DFT results

SrCaPb (space group Pnma, #62) | G0W0@r2SCAN, with spin-orbit coupling where it matters, averaged at 300 K, over all directions | mean hole mass by G0W0 0.349 mₑ